Simulation summary

Within HSE06 on r2SCAN geometries, a Ga atom (with a share of the trapped electrons; neighbours O at 1.87, 1.99, 2.00 and 2.07 Å; nearest metal Ga at 2.47 Å; 2.6 Å from the defect) at interstitial H (charge -1; as a hydroxyl; nearest metals Zn at 2.4 Å, In at 2.6 Å, Ga at 2.6 Å, Ga at 2.6 Å and Zn at 2.7 Å) in amorphous In-Ga-Zn oxide (In:Ga:Zn = 1:3:6) (remark: such values missed their lab check; a learned potential made the glass; metals trap two of the electrons, and in HSE06 such forms are almost never as stable as charge +1) is found to have a ⁷¹Ga C_Q of -20.8 MHz and a η (EFG) of 0.68.
Within r2SCAN+rVV10, one Kr atom in SnO₂ (amorphous) (site of lowest insertion energy in one supercell, nearest atom of the unperturbed glass 2.28 Å from its center, tightest contact Kr–O 2.65 Å) (remark: not checked against measurements; a learned potential made the glass) is found to have an energy of solution from the gas phase (negative if energetically favourable) of 1.55 eV and a zero-point correction to the dissolution energy of 0.03 eV.
The reaction N-H* + ZnMe2 → N-ZnMe* + CH4 (first ligand exchange) on β-Si₃N₄(0001) terminated with 6.0 NH₂ and 6.0 NH groups per nm² (computational cell spanning 1.50 nm^2) was studied in r2SCAN+rVV10 (remark: not checked against measurements), where its adsorption energy prior to reaction (negative values indicate binding) equals -0.60 eV, its reaction energy from separated reactants to separated products equals -0.84 eV, its ΔE_rxn (separated reactants → separated products, best site found) equals -1.08 eV, its ΔE_rxn from separated reactants to products still adsorbed on the surface equals -1.00 eV and its volatile by-product desorption energy equals 0.16 eV.
Within PBEsol on r2SCAN geometries, an added Sn atom in a-Si₄O₅N₂ (Fermi level at the middle of the band gap) (remark: not checked against measurements; a learned potential made the glass; no lower charge was tried) is found to have an energetically favored charge state of 0.00 e.
The C-Y pair (CO–YAl) in sapphire (Al₂O₃) (charge +1, spin 1/2, about C1 symmetry, nucleus: O with 4 Al at 1.84 to 1.99 Å, 2.49 Å from the atom with the most spin) was studied in HSE06 hybrid DFT (remark: a lower, rearranged state exists), where its ¹⁷O isotropic hyperfine coupling constant equals -22.7 MHz, its axial component of the ¹⁷O hyperfine tensor, (A∥ − A_iso)/2 equals -10.3 MHz, its ¹⁷O CQ equals 2.50 MHz, its quadrupole asymmetry parameter equals 0.27, its Voronoi spin population of the atom equals 0.059 electrons and its s-projected spin magnetization within the atom's PAW sphere equals 0.003 electrons.
Within r2SCAN meta-GGA, gallium vacancy in the vicinity of the interface between a pseudomorphic In₀.₅Ga₀.₅As layer and InP(001) (5.2 Å into the In0.5Ga0.5As from interface 1, at a site bonded to 4 As, Fermi level at the VBM of In0.5Ga0.5As, against α-Ga) (remark: one site in one model; a broken-symmetry spin state; not checked against measurements) is found to have a ΔEf, charge state -1 of 3.63 eV.
Within r2SCAN meta-GGA, an ordered alloy with Pb substituting for 1 of 16 Cu atoms in Cu [Fm3̄m] (Cu₁₅Pb, no net charge, symmetry Im-3m, stretched along [110], other stresses zero) is found to have an ε_trans (⊥ load, ⊥ [001]) at ε_axial = +1% of 0.1 %, an ε_trans (⊥ load, ⊥ [001]) at ε_axial = +2.5% of 0.4 %, an ε_trans (⊥ load, ⊥ [001]) at ε_axial = +5% of 0.9 %, an ε_trans (⊥ load, ⊥ [001]) at ε_axial = +6.2% of 1.2 %, an ε_trans (⊥ load, ⊥ [001]) at ε_axial = +6.8% of 1.4 % and an ε_trans (⊥ load, ⊥ [001]) at ε_axial = +7.5% of 1.6 %.
Within r2SCAN meta-GGA, cleavage fracture on (111) planes in CuPd [Pm3̄m] (complementary Cu- and Pd-terminated surfaces, initial interplanar distance 0.86 Å at the cleavage plane) is found to have a tensile stress across the cleavage plane when rigidly opened by 1.4 Å of 15.5 GPa, a tensile stress across the cleavage plane when rigidly opened by 1.9 Å of 9.54 GPa, a tensile stress across the cleavage plane when rigidly opened by 2.6 Å of 4.15 GPa and a tensile stress across the cleavage plane when rigidly opened by 3.6 Å of 0.98 GPa.
Within r2SCAN ΔSCF on r2SCAN+rVV10 geometries, a surface Hf atom (bonded to 6 O; 0.8 Å below the adsorbate-free surface's top heavy atom) beside intact adsorbed iPrOH on clean m-HfO₂(001) (adsorption density 0.95 nm⁻²) (remark: its lab check passed, but had no case like this; the surface is metastable, as it has a lower form; its calibration, in a metal, may not carry over; at best metastable, as a reacted form is lower; a bond of the surface opens; less sure for a transition metal in a compound) is found to have a Hf 4f7/2 binding energy (referenced to the vacuum level of the adsorbate-free surface, calibrated to one measured line) of 21.93 eV.
Within RPBE//rev-vdW-DF2, the surface reaction Si₃H₈* → SiH₃SiHSiH₃* + H* on silicon-terminated NiSi₂(111) precovered with 1.7 PF₃/nm² (periodic surface cell of 1.15 square nanometres) (remark: not checked against measurements; an adsorbed state may be short-lived) is found to have an energy of reaction with all species adsorbed separately of -0.83 eV.
Within r2SCAN meta-GGA, heavily lead-doped 3C-SiC (F-43m) with 1.56% silicon-site substitution (7.6×10²⁰ cm⁻³) (neutral dopants in a periodic supercell, undoped r2SCAN lattice parameters, without SOC) (remark: not checked against measurements) is found to have an energy shift upon doping of the lowest component of the split valence band maximum of -0.334 eV, a Bloch spectral weight of the lowest level of the split VBM of 11 %, a doping-induced shift of the second-lowest VBM-derived level of 0.042 eV and a VBM spectral weight (second split component from the bottom) of 86 %.
An F atom (bonded to C; one of 3 alike) of intact adsorbed CF3 on clean (010)-oriented NiSi surface (Pnma convention, b shorter than a and c) (adsorption density 0.89 nm⁻²) was studied in PBEsol ΔSCF on r2SCAN+rVV10 geometries (remark: its lab check passed, but had no case like this; the thin slab distorts; the surface is metastable, as it has a lower form; at best metastable, as a reacted form is lower), where its F 1s binding energy (referenced to the Fermi level, calibrated to one measured line) equals 686.66 eV.
Within optB88-vdW on rev-vdW-DF2 geometries, an ordered monolayer of the silanetriol C12H28O3Si (O-H* + R-Si(OH)3 → O-Si(OH)2R* + H2O, R = dodecyl) on α-quartz SiO2(10-10) with 7.6 vicinal silanols per nm² (3.82 molecules per nm², 1 per cell) (remark: this kind of calculation missed its lab check; such changes were mostly too negative; the silanes aren't cross-linked) is found to have a coating-induced vacuum level shift without band bending of -0.20 eV.
Pt on Ti's site in rutile TiO2 [P42/mnm] (net spin 1 μB at charge -1 and 0 μB at charge -2) was studied in r2SCAN meta-GGA (remark: the spin is unsure; depends on the cell's size), where its mass-weighted structural difference ΔQ = (Σ mi ΔR_i²)^½ between charge states -1 and -2 equals 0.82 amu^½ Å and its largest single-atom relaxation between charge states -1 and -2 equals 0.03 Å.
Within rev-vdW-DF2, Ru(dmbd)(CO)3 adsorbed on Al-terminated RuAl(100) precovered with 6.2 CH3 per nm² (1.61 nm² cell, dmbd: 2,3-dimethylbutadiene) is found to have a net QTAIM charge on the adsorbate of -0.09 e, a work-function difference between the surface with and without the adsorbate of -1.10 eV and a highest harmonic wavenumber of the adsorbate of 3114 cm⁻¹.
Oxygen trapped by the carbon vacancy in TiC [Fm3̄m] (O neighboring 6 Ti, incl. C vacancy formation, μ_O from H₂O with H₂ as product, μ_C from pure C) was studied in RPBE on rescaled r2SCAN geometries (remark: not checked against measurements), where its solution energy without ZPE correction equals -1.43 eV and its energy of dissolution (r2SCAN ZPVE included) equals -1.65 eV.
Within HISS, H interstitial near the amorphous La₂O₃/amorphous HfO₂ interface (in a-La₂O₃ 5.3 Å from interface 2, nearest neighbours 1 La + 1 O when q = +1, 3 La when q = -1, EF set at the a-La₂O₃ valence-band edge, reference H₂ molecules) (remark: one site in one model; includes a wider rearrangement of the stack; not checked against measurements) is found to have a ΔEf, charge state -1 of 3.13 eV.
The vacancy-H pair (Va_C–Hᵢ) in 4H-SiC (at the k site of C, total magnetic moment 0 μ_B for q = +1 and 1 μ_B for q = 0) was studied in HSE06 hybrid DFT (remark: such values missed their lab check), where its photoluminescence linewidth at 0 K for recombination of a conduction-band electron with the defect in charge state +1 equals 0.38 eV and its FWHM at 0 K of the luminescence from hole capture by a centre of charge 0 equals 0.39 eV.
Within RPBE//r2SCAN+rVV10, the etch step *OH + *OH → *O + H2O(g) (H2O forming from OH and a neighbouring OH; once the site has reacted with 2 HCl) on clean monoclinic ZrO₂(001) surface (lateral cell size: 1.07 nm²) (remark: not checked against measurements; the product is barely a minimum; the surface is metastable, as it has a lower form) is found to have a desorption energy E_des of the volatile product of -0.06 eV.
An O atom (bonded to 4 In; 2.96 Å from the defect) at an O vacancy (charge +2; the missing O was bonded to 3 In and 1 Ga; nearest metals In at 2.2 Å, Ga at 2.2 Å, In at 2.3 Å, In at 2.5 Å and In at 3.3 Å) in non-crystalline In-Ga oxide of metal composition In:Ga = 3:1 was studied in r2SCAN meta-GGA (remark: not checked against measurements; a learned potential made the glass; the structure isn't a minimum in HSE06; without the cell's charged background, about 0.2 eV higher per unit of positive charge; with the core hole its sign may differ), where its ΔEB(O 1s, initial state) with respect to the pristine-film O average equals 0.02 eV and its O 1s binding energy shift in the initial-state approximation, relative to the same atom without the defect equals 0.36 eV.
Within HSE06 on r2SCAN geometries, an In atom (bonded to 7 O; to 6 O without the defect; 2.98 Å from the defect) at an O vacancy with one H 2.1 Å away (charge -1; as H on metal; the missing O was bonded to 2 Ga and 1 Zn; the metals nearest to the vacant site are Ga at 1.6 Å, Zn at 1.9 Å, Ga at 1.9 Å, Ga at 2.7 Å and Zn at 3.4 Å) in amorphous In-Ga-Zn oxide (In:Ga:Zn = 2:1:1) (remark: such values missed their lab check, which had only other elements; a learned potential made the glass; it may ionize in a larger cell; metals trap two of the electrons, and in HSE06 such forms are almost never as stable as charge +1) is found to have a ¹¹⁵In C_Q of -198 MHz.
Within GGA-PBEsol, Fe hopping between interstitial positions in Si₂N₂O [Cmc2₁] (path: the lowest for long-range travel along one line, charge +2) (remark: the supercell may bias an open shell's anisotropy; not checked against measurements) is found to have a slope of migration energy vs. tensile biaxial strain in the (001) plane of -147 meV/% and a change in migration barrier per unit tensile strain, uniaxial stress along [100] of 12 meV/%.
Within r2SCAN meta-GGA, polar orthorhombic (Pca21) Hf0.5Zr0.5O2 with Sc on 9.38% of the cation sites and V on 9.38% of the cation sites (stress-free, one quasi-random Hf13Zr13Sc3V3O64 cell, single domain, axis 1 the long one and 3 along the polarization as counted from fluorite) (remark: not checked against measurements; uncertain, as one strain is very soft) is found to have a piezoelectric strain constant d31 of -4.4 pm/V, a piezoelectric strain constant d32 of -0.9 pm/V, a piezoelectric strain constant d15 of -12.7 pm/V and a piezoelectric strain constant d24 of -0.4 pm/V.
Within PBEsol on r2SCAN+rVV10 geometries, the TaN/o-Hf₀.₅Zr₀.₅O₂/TaN stack in short circuit ((001)-oriented Pca2_1 film, Ta-terminated (111) electrodes) (8 cation planes thick, ordered alloy, rock-salt TaN strained to fit the film, abrupt single-domain model, polarization counted from cubic fluorite, with 1/2 O removed and 1/2 F added for each outermost cation at its top interface, polarized away from the top interface) (remark: not checked against measurements; an electrode reconstructed in the reference capacitor; includes any change in the interface's reconstruction) is found to have an energy change from the stoichiometric interface (relative to O2 and F2 at 0 K, uncorrected) of 0.79 eV per O replaced.
An O atom (bonded to 1 In and 2 Ga; 3.46 Å from the defect) at interstitial H (charge -1; as a hydroxyl; nearest metals Ga at 2.3 Å, Ga at 2.7 Å, Ga at 2.7 Å, Ga at 2.7 Å and In at 2.8 Å) in amorphous In-Ga oxide (In:Ga = 1:5) was studied in LAK on r2SCAN geometries (remark: such values missed their lab check; a learned potential made the glass; metals trap two of the electrons, and in HSE06 such forms are almost never as stable as charge +1; includes a lasting rearrangement of the glass), where its ¹⁷O quadrupolar coupling constant C_Q equals 5.74 MHz.
Within HISS, Mg on Ga's site near the interface of Al2O3 on GaN(0001) (3.5 Å into the GaN from interface 1, the Ga face, (0001), of GaN against Al2O3) (remark: one site in one model; shallow levels aren't counted) is found to have an equilibrium charge state with EF = E_VBM of GaN of 1 e and a most stable defect charge when the Fermi energy is at the bottom of the GaN conduction band of -1 e.
The C-N pair (C_Si–Nᵢ) in diamond cubic Si (M_tot = 0 μ_B at q = +1, M_tot = 1 μ_B at q = 0) was studied in HISS (remark: such values missed their lab check), where its reorganization energy in charge state +1, from the optimized geometry of charge state 0 equals 0.29 eV, its dimensionless Huang–Rhys coupling constant S for the defect relaxing in charge state +1 from its charge 0 geometry equals 10, its ħω_eff, charge state q = +1, along the +1/0 configuration coordinate equals 29 meV, its reorganization energy in charge state 0, from the optimized geometry of charge state +1 equals 0.19 eV, its dimensionless Huang–Rhys coupling constant S for the defect relaxing in charge state 0 from its charge +1 geometry equals 5.9 and its ħω_eff, charge state q = 0, along the +1/0 configuration coordinate equals 32 meV.
a free-standing (001) slab of antipolar orthorhombic (Pbca) ZrO₂ with 6 cation layers (10.1 × 5.3 × 5.1 Å cell setting, bare surfaces, 2 Zr replaced by Gd in the 2nd cation layer and 1 O removed from the slab per 53 Å² cell) was studied in PBEsol on r2SCAN+rVV10 geometries (remark: not checked against measurements), where its solution energy with chemical potentials set by bixbyite-type Gd₂O₃ and m-ZrO₂ equals -0.413 eV per Gd and its Δ(E_vac,near − E_vac,far) on doping (faces near to and far from the dopants) equals 1.03 eV.
GaN in the NaCl (B1) structure containing 4.17% zinc and 4.17% germanium on the metal sites (no applied stress, one SQS realization with cell contents Ga₄₄Zn₂Ge₂N₄₈) was studied in GGA-PBEsol (remark: the same calculation in r2SCAN+rVV10 missed its lab check), where its energy difference from the wurtzite phase, E − E_wurtzite equals 842.0 meV per formula unit.
Within RPBE//rev-vdW-DF2, the reaction H2O2* → 2 OH* on Rh(111) precovered with 1.3 hfac per nm² (1.57 nm² cell, hfac: hexafluoroacetylacetonate) (remark: the saddle is mainly another motion than the bond's breaking; the clean surface's value is doubtful; the clean surface's cell may differ in width) is found to have a change in transition-state energy from the clean surface, with both energies relative to the gas of -0.23 eV.
A Zn atom (bonded to 4 O; to 5 O without the defect; 2.46 Å from the defect) at an O vacancy (charge +2; the missing O was bonded to 4 Zn; nearest metals Zn at 2.0 Å, Zn at 2.1 Å, Zn at 2.3 Å, Zn at 2.5 Å and Zn at 3.3 Å) in non-crystalline In-Zn oxide of metal composition In:Zn = 1:5 was studied in LAK on r2SCAN geometries (remark: such values missed their lab check; a learned potential made the glass; includes a lasting rearrangement of the glass), where its zinc-67 quadrupolar coupling C_Q equals 42.1 MHz.
atomic H adsorbed on Si-terminated CoSi2(111) precovered with 3.4 acac per nm² (1.49 nm² cell, acac: acetylacetonate) was studied in r2SCAN+rVV10//rev-vdW-DF2 (remark: the same calculation in rev-vdW-DF2 missed its lab check on clean surfaces; the surface itself rearranges; the layer rearranges into a lower form than its reference), where its H₂(g)-referenced formation energy equals -0.34 eV.